Calculated properties

| Crystal | System | Functional | Remark | Bulk-to-segregation-site energy difference for the solute, substitutional in bulk RhAl as reference (negative = exothermic segregation) [eV] |
|---|---|---|---|---|
| Cl substituting for Rh at the Σ5 (310)[001] symmetric tilt grain boundary in CsCl-type RhAl | substituting on the most compressed Rh site, one solute atom per 0.84 nm² | DFT (r2SCAN) | not checked against measurements; the solute relaxes over 1 Å off that site | -1.31 |